Computed values

[r²SCAN+rVV10] LaFeCoB2 (I-4m2) (remark: doubtful: the average over energy may be far from the value at the Fermi level itself, and can even change the other way): mean density of states in a window of roughly ±0.4 eV centred on E_F = 0.547 states/eV per atom
[r2SCAN meta-GGA] CeC3O6H3 (R3m), neutral C vacancy, 26-atom cell: mean density of states in a window of roughly ±0.4 eV centred on E_F = 0.011 states/eV per atom, total spin moment per cell = 0.000 μ_B, maximum local spin moment = 0.000 μ_B
[DFT (PBEsol)] Sc2TiPt9 (P4/mmm), neutral Sc vacancy (V(Sc)), 24-atom cell: mean density of states in a window of roughly ±0.4 eV centred on E_F = 0.672 states/eV per atom
[BEEF-vdW] Rh2PtCuAl8 (C222), Co dopant on a Cu site (Co(Cu)), 1 in 4 (remark: doubtful: the cells may differ in a second way, such as a distortion that only some of them made, so their differences needn't come from the stated change): mean density of states in a window of roughly ±0.4 eV centred on E_F = 0.374 states/eV per atom
[r2SCAN meta-GGA] Hf2AlSi2 (Immm), neutral Al vacancy, 30-atom cell: mean density of states in a window of roughly ±0.4 eV centred on E_F = 0.331 states/eV per atom
[N12] Sr2PdAg3Sb4 (P-4m2), Ni dopant on an Ag site (Ni(Ag)) (5-fold site), 16.7% Ni: mean density of states in a window of roughly ±0.4 eV centred on E_F = 0.383 states/eV per atom
[DFT (PBEsol)] Ta7Ir6 (R-3m), Zr dopant on a Ta site (Zr(Ta)) (15-fold site), 1 in 28: mean density of states in a window of roughly ±0.4 eV centred on E_F = 0.822 states/eV per atom
[r2SCAN meta-GGA] NiCo2Te4 (I41/amd), neutral Ni-on-Co antisite defect (Ni(Co)), 28-atom cell: mean density of states in a window of roughly ±0.4 eV centred on E_F = 0.397 states/eV per atom
[DFT-LDA] Ni6InPdSn3Sb (Pmm2): mean density of states in a window of roughly ±0.4 eV centred on E_F = 0.565 states/eV per atom
[rev-vdW-DF2] HfZrTi2N4 (R-3m), Nb substituting for Hf, 1 in 4: mean density of states in a window of roughly ±0.4 eV centred on E_F = 0.388 states/eV per atom
[r2SCAN meta-GGA] Mo3RuCN (C2): mean density of states in a window of roughly ±0.4 eV centred on E_F = 0.633 states/eV per atom
[HISS] La2Au4AgGe3 (P-4m2), neutral Ge vacancy (V(Ge)) (5-fold site), 30-atom cell: mean density of states in a window of roughly ±0.4 eV centred on E_F = 0.339 states/eV per atom
[r2SCAN meta-GGA] VCrFeSi (F-43m) (remark: doubtful): mean density of states in a window of roughly ±0.4 eV centred on E_F = 0.537 states/eV per atom, spin polarisation of the electronic states near the Fermi level = -92.99 %, maximum local spin moment = 1.176 μ_B
[HSE06 hybrid DFT] Ti2S3 (P-31c), neutral S self-interstitial (S(i)), 40-atom cell: mean density of states in a window of roughly ±0.4 eV centred on E_F = 0.359 states/eV per atom
[HSE12s] Ag3GaBi3S8 (R-3m), neutral O interstitial (O(i)), 30-atom cell: mean density of states in a window of roughly ±0.4 eV centred on E_F = 0.239 states/eV per atom
[HSE06 hybrid DFT] Pd3Au2In2Sn (R3m), Pt dopant on a Pd site (Pt(Pd)) (next to 4 Au, 4 In and 3 Pd), 8.33% Pt: mean density of states in a window of roughly ±0.4 eV centred on E_F = 0.275 states/eV per atom
[r2SCAN meta-GGA] BaPdSn (P213): mean density of states in a window of roughly ±0.4 eV centred on E_F = 0.347 states/eV per atom
[r2SCAN meta-GGA] RuCo4Si5 (P4/mmm), Ni dopant on a Co site (Ni(Co)) (next to 5 Co, 1 Ru and 8 Si), 1 in 16: mean density of states in a window of roughly ±0.4 eV centred on E_F = 0.572 states/eV per atom
[DFT (PBEsol)] WIr3 (Pm-3m), Ta dopant on a W site (Ta(W)), 1 in 8: mean density of states in a window of roughly ±0.4 eV centred on E_F = 0.683 states/eV per atom
[SG4] Li2Ta3N5 (C2/m): mean density of states in a window of roughly ±0.4 eV centred on E_F = 0.174 states/eV per atom
[HSE06 hybrid DFT] Ta4CuGa (P4/mcc), Nb dopant on a Ta site (Nb(Ta)), 1 in 16: mean density of states in a window of roughly ±0.4 eV centred on E_F = 0.568 states/eV per atom
[v2-sregTM] Pt2CuAl3 (P-4m2), neutral Al-on-Pt antisite defect (Al(Pt)) (next to 6 Al and 2 Cu), 24-atom cell: mean density of states in a window of roughly ±0.4 eV centred on E_F = 0.401 states/eV per atom
[HISS] A15 Nb3Si (Pm-3n), Bi substituting for Si, 6.25% Bi: mean density of states in a window of roughly ±0.4 eV centred on E_F = 0.729 states/eV per atom
[DFT (PBEsol)] SrZn3Ga2 (P6/mmm): mean density of states in a window of roughly ±0.4 eV centred on E_F = 0.341 states/eV per atom
[HISS] Hf2NiP (P21/m): mean density of states in a window of roughly ±0.4 eV centred on E_F = 0.385 states/eV per atom
[r2SCAN meta-GGA] Ti2VMo5N4 (Pmm2), neutral Ti vacancy (Vac(Ti)) (site 1 of 2), 24-atom cell: mean density of states in a window of roughly ±0.4 eV centred on E_F = 0.544 states/eV per atom
[HSE03] Ti2AlN (P63/mmc), Rh substituting for Al, 25% Rh: mean density of states in a window of roughly ±0.4 eV centred on E_F = 0.417 states/eV per atom
[SCAN+rVV10] PdPt5AlIn (Immm): mean density of states in a window of roughly ±0.4 eV centred on E_F = 0.574 states/eV per atom, mixing energy relative to Pd6AlIn and Pt6AlIn in the Fm-3m structure = -5.159 meV per atom
[r2SCAN meta-GGA] Ag5Cu3 (P4mm), Cd dopant on a Cu site (Cd(Cu)) (site 1 of 3), 1 in 12: mean density of states in a window of roughly ±0.4 eV centred on E_F = 0.276 states/eV per atom
[r2SCAN meta-GGA] LaRhAl4Si2 (P4/mmm), neutral Rh vacancy (V(Rh)), 32-atom cell: mean density of states in a window of roughly ±0.4 eV centred on E_F = 0.346 states/eV per atom
[r2SCAN meta-GGA] Rh2PtIn (P4/mmm), neutral Rh-on-In antisite defect (Rh(In)), 32-atom cell: mean density of states in a window of roughly ±0.4 eV centred on E_F = 0.900 states/eV per atom
[HSEsol] HfZrTaSi6 (P2), neutral Hf vacancy (V(Hf)), 36-atom cell: mean density of states in a window of roughly ±0.4 eV centred on E_F = 0.261 states/eV per atom